Simulation summary

At the rev-vdW-DF2 level, the reaction AlH(CH3)2Br* + TaBr4* → Al(CH3)2Br* + TaHBr4* on Al-terminated Al3Ta(110) (remark: close to its periodic image, so may depend on the cell's size; the barrier may be too low, as DFT didn't follow the whole path; a much lower path may exist) shows a Al-H distance in the transition state (breaking bond) of 2.81 Å, a H-Ta distance in the transition state (forming bond) of 2.34 Å, a magnitude of the transition state's imaginary frequency (rigid slab) of 1000 cm-1, a net Bader charge on the adsorbate in the transition state of -3.16 e and a zero-point correction to the forward barrier of -0.06 eV.
According to r²SCAN, Ir self-diffusion along the Σ7 (321)[-111] symmetric tilt grain boundary in fcc Ir (remark: this method missed its lab check) has a formation energy of the Ir vacancy of 1.47 eV and a formation energy of the Ir self-interstitial of 2.45 eV.
At the LAK + Landauer transport level, the C40 NbSi2(0001) / 7 atomic planes of N-terminated rock-salt TiN(111) / C40 NbSi2(0001) junction (stacking sequence from the bottom, 3:7:3 surface-cell match, coherency strain at most 3.3%, relative azimuthal rotation of close-packed rows between neighbours 17° then 17°) (remark: the same calculation in r2SCAN missed its lab check on sharp joins of pure metals; an idealized interface) shows a specific resistance of 5.62 fΩ m², a mean electron reflection probability of 66.0 % and a Landauer conductance per area of 0.1175 ×10¹⁵ S/m².
According to r2SCAN+rVV10, an F atom (in CHF2; bonded to C; one of 2 alike) of reacted CF2 (turned into CHF2 (with H from the slab, on Ru)) on Ru(0001) with one fcc-bound H atom per top-layer Ru atom (at a coverage of 0.99/nm²) (remark: other products may be lower) has a bond length F-C of 1.36 Å and a height above the adsorbate-free surface's top heavy atom of 3.0 Å.
At the r2SCAN+rVV10 + SOC level, a vacancy of Se beside a vacancy of Se in the same plane in free-standing monolayer 2H-MoSe2 (remark: such values missed their lab check) shows a transition level above valence band (-1/-2) of 1.96 eV, a transition level below conduction band (-1/-2) of -0.49 eV and a transition level relative to the vacuum level (-1/-2) of -3.52 eV.
At the ωB97X-D3(BJ) level, gaseous Si2HCl5⁻ (doublet, anion of: pentachlorodisilane) shows a shortest Si-Cl bond length of 2.102 Å, a longest Si-Cl bond length of 2.162 Å, a Si-H bond length of 1.488 Å and a Si-Si distance of 2.365 Å.
According to ωB97M-V//ωB97X-D3(BJ), gaseous SnMe2I2 (name: diiododimethyltin) (remark: not checked against measurements) has a vertical ionization energy of 9.17 eV, an adiabatic ionization energy (the cation is rearranged) of 8.69 eV and an adiabatic electron affinity of 1.56 eV.
According to r2SCAN+rVV10 with PBEsol's Born charges and ε∞, rutile-type TiO2 with 2 substitutional Al on the Ti sublattice and 1 vacancy on the O sublattice per 8-formula-unit cell (lowest arrangement found, (101) film strained 50% of the way to the lattice of RuO2, space group P1, the ideal rutile cell's axes, single domain at 0 K and fixed strain) (remark: this method missed its lab check; r2SCAN+rVV10 missed a lab check of how strain shifts anatase's soft mode; undoped rutile TiO2 comes out much too soft) has a polarization induced by 1 MV/cm (normal to the film, in the softer sense) of 5.19 μC/cm² and an energy density stored at 1 MV/cm (normal to the film, in the softer sense) of 2.58 J/cm³.
According to harmonic transition-state theory on RPBE//rev-vdW-DF2, the surface reaction MoOCl(a) → MoO(a) + Cl(a) on the Si termination of hexagonal MoSi2(10-11) has a log10 of the forward rate constant in s⁻¹ (200 °C) of 3.8, a log10 of the forward rate constant in s⁻¹ (300 °C) of 5.4, a log10 of the forward rate constant in s⁻¹ (400 °C) of 6.5 and a log10 of the backward rate constant in s⁻¹ (300 °C, per site at unit coverages) of 8.2.
According to r2SCAN+rVV10, LaScO3 perovskite ((001) epilayer with +1% biaxial strain, sp. gr. P21/m) (remark: not checked against measurements) has a strain energy relative to the stress-free cell of 13.0 meV per formula unit and a mean in-plane stress (positive if tensile) of 3.0 GPa.
At the rev-vdW-DF2 level, the reaction Ni(tmeda)Cl2* + BH2* → Ni(tmeda)Cl* + BH2Cl* on Ni(111) (tmeda: tetramethylethylenediamine) (remark: this method missed its lab check; the path may rise further; the barrier may be far too high, as the path may not begin at the reactant's lowest pose; only an estimate, as no saddle converged) shows an activation barrier from the separately adsorbed reactants of 0.26 eV.
At the r²SCAN level, an oxygen-site vacancy (V_O) in Si2N2O (Cmc21, #36) (charge +2, atom: N with 3 Si at 1.64 to 1.77 Å, 2.7 Å from the defect) (remark: the vacancy's electrons may be shared out unevenly) shows a Bader charge of N (ground state) of -2.28 e and a change in the Bader charge of N (from the perfect crystal) of 0.03 e.
According to r2SCAN+rVV10, initially bare β-Si3N4(10-10), after adsorbing 6.8 HCl per nm² (1.32 nm² cell) (remark: a rebuilt layer, which a real surface needn't reach; from a provisional projection) has a mean ICOHP of the intact back bonds to Si before the modification (surface N bonded to 1 H of the added atoms) of -9.57 eV and a mean ICOHP of the intact back bonds to Si after the modification (surface N bonded to 1 H of the added atoms) of -8.49 eV.
According to r²SCAN, O interstitial in amorphous In-Ga-Zn-O (In:Ga:Zn = 2:1:3) (at a site where it rests at charge 0 as a peroxide ion, with O bonded to Zn at 2.01 Å, Zn at 2.01 Å, Zn at 2.05 Å, and O bonded to Zn at 1.92 Å, In at 2.20 Å) (remark: a learned potential made the glass; not checked against measurements, and a related check on crystals missed; a single hole may be bound too weakly; one site in one model) has a transition level below conduction band (0/-1) of 0.57 eV, a transition level below conduction band (-1/-2) of 0.86 eV, a transition level above valence band (0/-1) of 0.56 eV and a transition level above valence band (-1/-2) of 0.27 eV.
At the HSE06//r2SCAN+rVV10 level, the reaction O(surface) + 2 HCl(g) → 2 Cl(surface) + H2O(g) on originally adsorbate-free bixbyite In2O3(111) following oxygen-to-chlorine exchange (1.7 O removed per nm², 2 Cl added per O removed) (surface area of 1.78 nm² per cell) (remark: not checked against measurements) shows a mean reaction energy (from zero up to this coverage) of -2.78 eV and a mean reaction energy (from 0.6 per nm² up to this coverage) of -2.70 eV.
According to ωB97M-V//ωB97X-D3(BJ), the gas-phase dissociation Fe(CO)4(NCMe)⁻ (in loosely held pieces) → Fe(CO)4⁻ + MeCN (NCMe: acetonitrile) (remark: not checked against measurements; the double hybrid and the other functionals disagree) has a dissociation energy at 0 K of 0.43 eV.
According to RPBE//rev-vdW-DF2, the reaction Ir(cod)* → Ir(cyclo[CH2CH2CHCHCH2CHCHCH])* + H* on Al/Ir-terminated IrAl(110) (cod: 1,5-cyclooctadiene) (remark: this method puts whole depositions too far uphill) has a reaction energy (each species adsorbed separately) of 0.26 eV.
At the PBEsol ΔSCF on r2SCAN+rVV10 geometries level, an S atom (bonded to 2 Ru and Al of the surface) of adsorbed atomic S on bare RuAl(110) (coverage 1.00 per nm²) (remark: its lab check passed, but had no case like this) shows a core-level S 2p3/2 binding energy (from the Fermi level, calibrated to one measured line) of 161.49 eV.
According to r²SCAN, Ti at the Σ7 (111) twist grain boundary in fcc Cu (substituting on the most open Cu site, one solute atom per 1.16 nm²) (remark: this method missed its lab check) has a segregation energy from a substitutional site in bulk Cu (negative if bound) of -0.21 eV.
At the ωB97M-V/C-PCM//B3LYP-D4 level, the GeH2(SiH3)-SiH3 + 2 HF reaction (aqueous, Ge-Si cleavage, SiGe cluster model) (3 more waters included explicitly, 1 mol dm⁻³ etchant with its components already associated, proceeds directly with no adduct) (remark: this method missed its lab check; ωB97M-V's barriers for Ge and SiGe are far above those from measured etch rates) shows a Gibbs energy barrier at 25 °C (largest rise from the reactants or any minimum reached first) of 196.6 kJ/mol and a log10 of the Eyring rate per bond in s⁻¹ (25 °C, 1 mol/L of preassociated etchant) of -21.7.
According to r2SCAN+rVV10, the band of the antisymmetric C-H stretch of CH3 bonded to N (the 2nd highest in wavenumber of 3 such; one mode per cell) at the reacting site after the step O-H* + Hf(NEtMe)4 → O-Hf(NEtMe)3* + HNEtMe on (OH + H)/Ge(100)-(2×1) with one pair on every dimer and all pairs oriented alike along the row (in-plane cell area of 1.3 nm²) (remark: the product may have lower forms) has a harmonic wavenumber of 3049 cm-1, an anharmonic wavenumber (Morse estimate) of 2919 cm-1 and a harmonic wavenumber with D in place of H of 2256 cm-1.
According to optB88-vdW//rev-vdW-DF2, cyclo[CH(SiCl)CHCHCHCH]* → cyclo[CH(Si)CHCHCHCH]* + Cl* on Co/Si-terminated CoSi(100) (remark: not checked against measurements) has a reaction energy (each species adsorbed separately) of 0.30 eV.
At the r2SCAN+rVV10 level, a neutral Sb atom on As's site in clean GaAs(001) with the β2(2×4) reconstruction (A = 2.55 nm² per surface cell) (remark: this method missed its lab check) shows a segregation energy from the seventh atomic layer to the top atomic layer (negative if favourable) of -0.51 eV, a segregation energy from the seventh atomic layer to the third atomic layer (a fourfold site) (negative if favourable) of -0.32 eV, a segregation energy from the seventh atomic layer to the third atomic layer (a threefold site next to one anion) (negative if favourable) of -0.57 eV and a segregation energy from the seventh atomic layer to the fifth atomic layer (negative if favourable) of -0.15 eV.
At the r2SCAN ΔSCF level, a Zn atom (neighbours O at 1.91, 1.96 and 2.07 Å; H at 1.59 Å; nearest metal Zn at 2.85 Å; 1.59 Å from the defect) at an O vacancy holding one H (charge -1; as H on metal; the missing O was bonded to 1 Ga and 2 Zn; nearest metals Zn at 1.6 Å, Ga at 1.7 Å, Zn at 2.1 Å, Zn at 2.8 Å and Zn at 3.7 Å) in InGaZnO4 in a low-density amorphous state at 5.24 g/cm³ (remark: not checked against measurements; a learned potential made the glass; it may ionize in a larger cell; metals trap two of the electrons, and in HSE06 such forms are almost never as stable as charge +1; without the cell's charged background, about 0.2 eV higher per unit of positive charge) shows a core-level Zn 2p binding-energy shift (relative to its element's mean in the defect-free film) of -0.22 eV.
At the LAK on r2SCAN geometries level, a Ga atom (bonded to 4 O; 3.95 Å from the defect) at interstitial H (charge +1; as a hydroxyl; nearest metals Ga at 2.4 Å, Zn at 2.5 Å, Ga at 2.9 Å, In at 3.0 Å and In at 3.0 Å) in amorphous indium gallium zinc oxide with an atomic ratio of In:Ga:Zn = 1:3:2 (remark: such values missed their lab check; a learned potential made the glass) shows a quadrupole coupling C_Q of ⁷¹Ga of 17.9 MHz.
According to HSE06 on r2SCAN geometries, an O atom (bonded to 3 In and 1 Zn at 2.07 to 2.34 Å) in amorphous In-Zn oxide (In:Zn = 1:1) (defect-free, quenched sample 4) (remark: such values missed their lab check; a learned potential made the glass) has a quadrupole coupling C_Q of ¹⁷O of 2.63 MHz.
According to ωB97X-D3(BJ), the gas-phase reaction RuO4 + Si(OH)(OSiH3)3 → RuO3(OSi(OSiH3)3)(OH) (second reactant: a molecular model of a lone silanol; surface modeled: silica) (remark: a species has a lower, rearranged form) has a H-O distance (broken bond, in the product) of 1.85 Å, a H-O Mayer bond order (broken bond, in the product) of 0.02, a Ru-O distance (new bond in the product) of 1.97 Å, a Ru-O Mayer bond order (new bond in the product) of 0.71, a H-O distance (new bond in the product) of 0.98 Å and a H-O Mayer bond order (new bond in the product) of 0.93.
According to r²SCAN, Ni-Al divacancy in Ni2Al3 intermetallic (P-3m1, #164) (remark: this method missed its lab check on diffusion in compounds) has an effective formation energy (stoichiometric crystal at 300 °C) of 3.14 eV.
According to r2SCAN+rVV10, the etch step (*O)3SiF + CF4(g) → (*O)2SiF2 + *OCF3 (CF4 breaking the Si-O back bond) on noncrystalline SiO2 surface with 4.1 OH per 100 Å² (1.45 nm² slab cell, reaction at the Si with starting bonds of 1.56 Å to F and 1.61, 1.62 and 1.63 Å to O, of which the 1.63 Å one is cleaved) (remark: this method missed its lab check on barriers; one patch of a glass that a learned potential made; one site of one small amorphous model; the surface is metastable, as it has a lower form) has an activation barrier (from the adsorbed state) of 3.00 eV, a transition-state energy (relative to the separated reactants) of 2.39 eV, a reverse barrier of 4.13 eV and an overall barrier (largest rise from any state to a later one) of 3.00 eV.
At the PBEsol level, wurtzite-type Al0.75Sc0.25N doped with hafnium on 8.33% of the cation sites and carbon on 8.33% of the anion sites (fully relaxed Al32Sc12Hf4C4N44 supercell, one special quasi-random structure) shows a static permittivity perpendicular to c (at fixed strain) of 10.50 and a static permittivity along c (at fixed strain) of 16.84.
According to a collision-limit estimate on ωB97M(2)//PBE0-D3(BJ), the gas-phase reaction Si(iBu)(NMe2)3 → Si(NMe2)3 + iBu (remark: not checked against measurements) has a log10 of an upper bound on the high-pressure rate constant in s⁻¹ (200 °C) of -20.1, a log10 of an upper bound on the high-pressure rate constant in s⁻¹ (300 °C) of -12.8 and a log10 of an upper bound on the high-pressure rate constant in s⁻¹ (400 °C) of -7.7.
According to ωB97M-V//ωB97X-D3(BJ), Cl atom loss from the rearranged gas-phase CClBrI2⁺ ion to give CBrI2⁺ (remark: not checked against measurements) has a dissociation energy at 0 K of 1.29 eV.